DFT results

Formula  Symmetry  System  Method  Remark  Result
BiLa14Mg  P4/mmm  neutral V_La (site 2 of 5), calculated in a cell of 32 atoms  r2SCAN  -  DOS within ~0.4 eV of EF 1.378 states/eV per atom
Hf3ZrCl8  Cm  -  HSE06+D3(BJ)  doubtful: it includes the strain energy of another functional's geometry  formation energy referenced to the Fmm2 phases of ZrCl2 and HfCl2 -0.288 meV/atom
Cu2GeTe4Zn  I-42m  Ag_Cu, 1 of 8 replaced  r2SCAN  -  ΔE_sub 0.23 eV
TeZr  -  Br_Te in a sheet, 1 of 18 replaced  r2SCAN  -  lattice parameter a 3.776 angstrom; thickness excluding van der Waals radii 4.344 angstrom; mean dopant–neighbour distance over the 5 closest atoms 2.893 angstrom; per-atom area change ΔA/A0 -0.461 %